First-principles data

GaSr8Zn2 (C2/m, no. 12)
functional: DFT (r2SCAN)
atomic volume: 39.8 Å³ per atom

AlCsSe4Th (P21/m, no. 11)
functional: r2SCAN+rVV10
ΔHf: -1.64 eV atom⁻¹

NiCoTe2 (Ibam)
functional: r2SCAN+rVV10
3d-projected local density of states at the Fermi level per eV per nickel atom: 0.52
3d-projected local density of states at the Fermi level per eV per cobalt atom: 0.76
5s-projected local density of states at the Fermi level per eV per tellurium atom: 0.012
5p-projected local density of states at the Fermi level per eV per tellurium atom: 0.37

C7H6ClNO3S (P21/c, no. 14)
functional: r2SCAN+rVV10 shifted to the HSE06 gap
RI at 589 nm (vibration direction 53° from a): 1.75
nb(589 nm): 1.92
principal refractive index at 589 nm (axis inclined 26° to c): 2.04

Ba3Pt7Au2 (R-3m)
functional: DFT (r2SCAN)
ΔHf: -0.72 eV atom⁻¹

Pd4Pt4Sb (I4/mmm)
functional: DFT (r2SCAN)
interband part of Im ε(ω) at a photon energy of 3 eV: 11
interband part of Im ε(ω) at a photon energy of 5 eV: 5.3

CdCsTe3Tm (Cmcm, no. 63)
functional: r2SCAN+rVV10 shifted to the HSE06 gap
refractive index n along [100] at λ = 589 nm: 2.86
nb(589 nm): 2.62
index of refraction for c-polarized light (589 nm): 2.87

Sr2Pt3CuSi4 (P-4m2)
functional: DFT (r2SCAN)
remark: metallic, and in good metals electrons carry most of the heat
K/μ: 2.45
vl: 4.64 km s⁻¹
S-wave velocity VS: 2.39 km s⁻¹
average sound velocity: 2.67 km s⁻¹
Debye temp.: 303 K
minimum lattice contribution to the thermal conductivity: 0.76 W m-1 K-1

Bi2CdK2Sr (Pmc21, no. 26)
functional: r2SCAN+rVV10
DOS effective mass md* of the conduction band: 0.046 mₑ
NC (300 K): 2.5e+17 cm⁻³
CB1–CB2 separation: 1.07 eV
hole eff. mass: 0.48 mₑ
m*_DOS,h: 0.82 mₑ
effective density of states at the valence band edge at room temperature: 1.9e+19 cm⁻³

AgF8Li2Sn (Cmmm, no. 65)
functional: DFT (r2SCAN)
calculated band-gap energy: 1.33 eV

AcPt3Zn2 (P6/mmm, no. 191)
functional: DFT (r2SCAN)
Zn 3d electron count per atom (filled states): 9.9
centre of gravity of the occupied Zn 3d states with respect to the Fermi energy: -7.61 eV

CaSn3Sr (Cmcm, no. 63)
functional: DFT (r2SCAN)
Sn 5s electron count per atom (filled states): 1.6
centre of gravity of the occupied Sn 5s states with respect to the Fermi energy: -7.29 eV
Sn 5p electron count per atom (filled states): 3.2
centre of gravity of the occupied Sn 5p states with respect to the Fermi energy: -2.30 eV

Ta4Nb5Pd2 (P-1)
functional: DFT (r2SCAN)
bulk modulus K: 189 GPa

Fe8Mg3Nb (R3m, no. 160)
functional: DFT (r2SCAN)
4d-projected local density of states at the Fermi level per eV per niobium atom: 0.71
3d-projected local density of states at the Fermi level per eV per iron atom: 0.62

Br4GdI2Li3 (C2, no. 5)
functional: r2SCAN+rVV10
ΔHf: -1.73 eV atom⁻¹

Ga2SbSn (I-42d, no. 122)
functional: r2SCAN+rVV10
shortest Ga–Sb distance: 2.65 Å
shortest Ga–Sn distance: 2.65 Å

Ca2Pt3Si4Zn (P-4m2, no. 115)
functional: DFT (r2SCAN)
interband part of Im ε(ω) at a photon energy of 3 eV: 7.5
interband part of Im ε(ω) at a photon energy of 5 eV: 7.5

Cl7Ge2Tl3 (I4/mmm, no. 139)
functional: r2SCAN+rVV10 shifted to the HSE06 gap
ordinary refractive index at 589 nm: 2.59
index of refraction for c-polarized light (589 nm): 2.49

Cu2In2IrPtTi2 (P-4m2, no. 115)
functional: DFT (r2SCAN)
ħω_p: 2.92 eV
root mean square (RMS) electron velocity on the Fermi surface: 2.81 ×10⁵ m/s
resistivity–mean free path product (ρλ): 17.0 ×10⁻¹⁶ Ω m²
minimum plasma frequency: 2.82 eV
largest principal value of ωp: 2.97 eV
resistivity × MFP along the best axis: 16.4 ×10⁻¹⁶ Ω m²

Pd8AsP2 (Cm)
functional: DFT (r2SCAN)
ħω_p: 3.47 eV
root mean square (RMS) electron velocity on the Fermi surface: 4.21 ×10⁵ m/s
resistivity–mean free path product (ρλ): 18.1 ×10⁻¹⁶ Ω m²
minimum plasma frequency: 2.71 eV
largest principal value of ωp: 3.93 eV
resistivity × MFP along the best axis: 15.1 ×10⁻¹⁶ Ω m²

La2GeSe (C2/c)
functional: r2SCAN+rVV10
DOS(EF): 0.16 per eV per atom

Zr2Ti (Cmcm)
functional: DFT (r2SCAN)
ΔHf: 0.05 eV atom⁻¹

Al4Au4Y3 (Immm, no. 71)
functional: DFT (r2SCAN)
shear modulus μ: 49.2 GPa
Young's modulus: 128 GPa
lateral contraction ratio ν: 0.30
density: 8.77 g/cm³
hydrostatic bulk modulus: 106 GPa
AU: 0.47

Ba12Au6Sn (Im-3)
functional: DFT (r2SCAN)
elastic constant C11: 34.5 GPa
elastic constant C12: 10.1 GPa
elastic constant C44: 6.5 GPa